DFT results

## ordered Hf$_{0.5}$Ti$_{2.5}$N$_2$ in C2/m, (1 0 0) facet
r2SCAN results
surface energy: 1.71 J/m²